Simulation summary

SevenNet-0 (machine-learned potential) run on VW3Ge4Si4 (space group Imm2) finished: V/N = 14.3 Å³/atom